Calculated properties

Boltzmann transport at a constant relaxation time (r²SCAN's bands fitted to HSE06's, with spin-orbit coupling) predicts that CdS (cadmium sulfide) (space group #180) has a peak power factor with electrons at 600 K for 10 fs of 4.3 μW/(cm K²), a peak power factor with electrons at 600 K for 10 fs along the best axis of 4.3 μW/(cm K²), a peak power factor with holes at 600 K for 10 fs of 7.6 μW/(cm K²), a peak power factor with holes at 600 K for 10 fs along the best axis of 28.2 μW/(cm K²), a conductivity mass with 10²¹ holes per cm³ at 600 K of 0.93 mₑ and a Seebeck coefficient with 10²¹ holes per cm³ at 600 K from the bands alone of 63.9 μV/K.